When monoclinic PdCoFe$_{10}$ (C2/m) is calculated with PBEsol+DMFT, the computed energy band gap is 0.00 eV.